Simulation summary

crystal	symmetry	system	measured	method	remark	result
Pr2Co2Al	Immm	-	-	r2SCAN	-	shear modulus G 23 GPa; Young's modulus E 61 GPa
TiFe₄₈Sn₁₅	Fmm2, No. 42	-	-	r2SCAN	-	enthalpy of formation 0.07 eV/atom
In₂Te₅(I)	-	-	-	QSGW	-	smallest direct gap from quasiparticle self-consistent GW 1.84 eV
LuSi₂	I4/mmm, No. 139	-	-	r2SCAN	the magnetic order is undecided	largest site-resolved magnetic moment 0.10 μB; net magnetization 0.05 T; abs(P(E_F)) 14 %; energy change from FM to the most stable non-FM ordering 0.0 meV per magnetic atom
ZrTaB₄	P6/mmm, No. 191	(101̄2) slab	-	RPBE	-	RPBE adsorption energy of H -0.68 eV
RbAlO2	Fd-3m	(331) surface	-	r2SCAN	-	surface energy σ 1.20 J/m²
Y₄IrSi₃	Pmm2, No. 25	-	-	r2SCAN	the magnetic order is undecided	largest site-resolved magnetic moment 0.07 μB; net magnetization 0.03 T; abs(P(E_F)) 6 %; energy change from FM to the most stable non-FM ordering 3 meV per magnetic atom
Ag2ZnSnTeS3	Cm	-	-	G0W0 with spin-orbit coupling	-	theoretical bandgap energy 0.97 eV
BiScO₄	P2/c, No. 13	(110) slab	-	PBEsol	-	surface energy σ 1.16 J/m²
PdIn₇Se₂₀	P1, No. 1	(010) slab	-	r2SCAN+rVV10	-	surface energy σ 0.18 J/m²
cubic BaSnO₃	Pm3̄m, No. 221	-	BaSnO3 (cubic perovskite, Pm-3m): electron mass 0.19 m_e (film, 1.6e+19 carriers per cm³, at or below this carrier density)	HSE06 with spin-orbit coupling where it matters, over all directions	-	conduction-band effective mass 0.21 m_0
Zr3Al3N	Fd-3m	-	-	r2SCAN	-	theoretical bandgap energy 0.00 eV
ZnIn₂GeO₆	R3, No. 146	(112̄0) slab	-	r2SCAN	-	surface energy σ 1.36 J/m²
BaIrAs₂	Cmcm, No. 63	(111) slab	-	r2SCAN+rVV10	-	surface energy σ 0.89 J/m²
Zr₄InGe₇	I4̄m2, No. 119	-	-	r2SCAN	-	volumetric mass density 7.32 g/cc; decomposition energy ΔE_d (compound minus competing phases) 21 meV/atom; cohesive energy E_c 4.95 eV/atom; Fermi-level density of states 0.23 per eV per atom
K₈Pb₃ZnCl₁₆	C2/m, No. 12	-	-	r2SCAN+rVV10	-	volumetric mass density 3.16 g/cc; decomposition energy ΔE_d (compound minus competing phases) 30 meV/atom; cohesive energy E_c 3.33 eV/atom